We ran r2SCAN+rVV10 on Si$_{2}$H$_{6}$ adsorbed at the a-Al$_{2}$O$_{3}$ surface with an F density of 7.2 per nm² (undissociated, 0.90 molecules/nm²) (remark: one small patch, and a learned potential made the glass; the surface is metastable, as it has a lower form) and found that its vacuum level shift on adsorption is -0.58 eV.
We ran hybrid DFT (HSE06) on interstitial Cu in MgO [Fm-3m] (remark: a lower state may be missing; this method missed its lab check on levels) and found that its emission width at 300 K (electron capture at charge +2) is 0.79 eV.
We ran DFT (r2SCAN) on the antipolar Pbca phase of Hf$_{0.5}$Zr$_{0.5}$O$_{2}$ with 18.8% Ti substitution on the cation sublattice (zero stress, one Hf$_{13}$Zr$_{13}$Ti$_{6}$O$_{64}$ special quasirandom structure (SQS)) (remark: not checked against measurements) and found that its shortest edge of the pseudocubic cell is 4.965 Å, its middle edge of the pseudocubic cell is 5.033 Å and its longest edge of the pseudocubic cell is 5.198 Å.
We ran r2SCAN+rVV10 on tricarbonyl(cycloheptatriene)molybdenum adsorbed on a full inhibitor layer of aniline (bound by aniline → C6H6N* + ½ H2; 2.6 per nm²) on bare Mo(110) (1.54 nm² cell) (remark: not checked against measurements) and found that its molecular adsorption energy (negative if bound) is -0.75 eV.